Computed values

crystal	system	functional	Hirshfeld charge of the niobium atom [e]	minimum Hirshfeld charge on a single Cl atom [e]	most positive Hirshfeld charge on a single Cl atom [e]	Hirshfeld fragment charge of PMe3 [e]	Hirshfeld spin population ρ_spin(Nb)	minimum stockholder (Hirshfeld) spin population at an individual Cl atom
gaseous NbCl5(PMe3)⁻	doublet, anion of: pentachloro(trimethylphosphine)niobium	ωB97X-D3(BJ)	0.51	-0.35	-0.27	0.07	0.78	0.00